Calculated properties

crystal & symmetry & case & theory & remark & result & experiment \\
\hline
CsMnSb & P4/nmm, tetragonal & Bi substitutional on Sb, substitution level 1/8 & r2SCAN & - & total spin magnetic moment of the cell 0.000 μB; maximum atom-resolved spin moment 4.128 μB & - \\
(010)-oriented Ta2WCN2 surface & No. 38 & film thickness 8.8 Å & vdW-DF & - & E$_{vac}$ − E$_F$ 4.14 eV & - \\
galena (lead monosulfide) & - & neutral S vacancy, periodic cell with 32 atoms & PBE & - & average outward movement of the atoms coordinating the defect site -0.052 Å; maximum change in position of a host atom 0.052 Å & - \\
tin(IV) oxide & P3$_1$21, trigonal & - & PBEsol & - & cell parameter a 5.236 Å; c 6.248 Å; D$_{calc}$ 5.062 g/cm^3; average nearest-neighbor distance 1.951 Å; min. internuclear distance 1.951 Å & SnO2 (cassiterite, P42/mnm): density 6.99 g/cm³ (pure material) \\
WC-type niobium(III) nitride & P-6m2, hexagonal & (11-20) surface plane, film thickness 5.9 Å & PBEsol & - & E$_{vac}$ − E$_F$ 4.09 eV & NbN (phase not stated): work function 3.92 eV \\
collapsed tetragonal calcium iron arsenide & - & (100) surface plane, film thickness 5.9 Å & PBEsol & doubtful & surface energy γ 1.72 J m⁻² & - \\
ordered PtGe$_{0.5}$Si$_{0.5}$ & Pmc2$_1$, orthorhombic & (010) surface plane, film thickness 17.9 Å & LDA & - & computed band gap E$_g$ 0.00 eV & - \\
Ga$_2$AlN$_3$ & P3m1, trigonal & neutral N vacancy (site 2 of 6), 48-atom simulation cell, with respect to the elemental phases & MACE-MPA-0 (machine-learned potential) & - & formation energy 5.52 eV & - \\
Ga$_3$PBi$_2$ & Imm2, orthorhombic & (100) surface plane, film thickness 8.5 Å & r2SCAN+SOC & - & VBM depth below vacuum 4.40 eV & - \\
HfZrTi$_2$O$_8$ & Pm, monoclinic & P substitutional on O (site 7 of 8), substitution level 1/16 & SCAN & - & total spin magnetic moment of the cell 1 μB; maximum atom-resolved spin moment 0.357 μB & - \\
Li$_2$SnN$_2$ & P-3m1, trigonal & (10-11) surface plane, film thickness 7.6 Å & revTPSS & - & CBM depth below vacuum 2.61 eV & - \\
SiO2 & Pna21 & (100) surface, 10.3 Å film & PBE & - & average nearest-neighbor distance 1.585 Å; distance between the top and bottom atomic planes of the slab 9.234 Å; min. internuclear distance 1.530 Å & - \\
ScInAl$_2$O$_6$ & R3, rhombohedral & neutral Sc vacancy, periodic cell with 40 atoms & LAK & - & total spin magnetic moment of the cell 3 μB; maximum atom-resolved spin moment 0.484 μB & - \\
MoSeTe & C2/m, monoclinic & nanosheet, 1L nanosheet & HSE06@PBE & - & VBM depth below vacuum 5.10 eV & - \\
Zr$_6$Co$_4$GeSi$_5$ & Cm, monoclinic & neutral interstitial Si, 48-atom simulation cell, with respect to the elemental phases & PBE & doubtful: it includes the strain energy of another functional's geometry & formation energy 1.52 eV & - \\
In4TeSe2S & P3m1 & neutral S-on-Te antisite, 32-atom cell, from the pure elements & LDA & - & formation energy -0.82 eV & - \\
rutile-type iridium(IV) oxide & - & (001) surface plane, film thickness 7.9 Å & r2SCAN & - & E$_{vac}$ − E$_F$ 4.97 eV & - \\
orthorhombic calcium dichloride & Pnnm, orthorhombic & (001) surface plane, film thickness 4.1 Å & optB88-vdW & - & surface energy γ 0.43 J m⁻² & - \\
AlB2-type magnesium diboride & P6/mmm, hexagonal & (11-20) surface plane, film thickness 9.1 Å & LDA & - & surface energy γ 2.75 J m⁻² & - \\
TaN & P-3m1 & neutral H interstitial, 36-atom cell, N-rich & PBEsol & - & formation energy 1.33 eV & - \\
RuPd$_2$Bi$_3$ & R-3c, rhombohedral & - & PET-OMat-S (machine-learned potential) & - & mean atomic volume 22.4 Å3/atom & - \\
Hf$_3$GeSe$_6$S$_2$ & - & nanosheet & LDA & doubtful: it includes the strain energy of another functional's geometry & alloy formation energy referenced to the corresponding Ge$_2$Se$_3$S and Hf$_2$Se$_3$S sheets 40.13 meV per atom & - \\
GaNbO4 & Cmmm & (010) surface, 6.7 Å film & RPBE & doubtful: it includes the strain energy of another functional's geometry & surface energy γ -0.04 J m⁻² & - \\
Mg$_2$ZnO$_3$ & P-3m1, trigonal & neutral Zn vacancy, +3% equibiaxial strain in (0001) ∥ cubic {111}, supercell size: 24 atoms & LAK & - & computed maximum bandgap in the neighbourhood of the Fermi energy 3.993 eV; computed occupied-unoccupied gap 0.000 eV & - \\
ordered Mg$_{0.5}$Cd$_{0.5}$Se & P3m1, trigonal & (11-20) surface plane, film thickness 6.5 Å & PBEsol & - & computed band gap E$_g$ 2.31 eV & - \\
Cd$_2$PCl & R3m, rhombohedral & (11-20) surface plane, film thickness 8.6 Å & SevenNet-l3i5 (machine-learned potential) & - & surface energy γ 0.20 J m⁻² & - \\
MoSSe & P-3m1 & sheet, 3 layers & PBE+D3(BJ) & doubtful & CBM depth below vacuum 3.85 eV & - \\
PdCo$_2$ & P6$_3$/mmc, hexagonal & - & PBEsol & - & computed band gap E$_g$ 0.00 eV & - \\
Ga$_2$Al$_2$AsSb$_3$ & Cm, monoclinic & - & vdW-DF-cx & - & E$_f$ -0.20 eV atom⁻¹ & - \\
titanium disilicide & - & thin (010)-oriented layer, ≈8 Å thick, Si → Ge substitution at the outermost Si sites & AM05 & - & density of states within about 0.2 eV of the Fermi energy 0.557 states/eV per atom & - \\
InAlSb2 & R3m & Pb substituting for Al, 1 in 7 & r2SCAN & doubtful: it includes the strain energy of another functional's geometry & substitutional energy 0.97 eV & - \\
YRh$_2$Si$_2$ & I4/mmm, tetragonal & (100) surface plane, film thickness 8.0 Å & PBEsol & - & E$_{vac}$ − E$_F$ 4.28 eV & - \\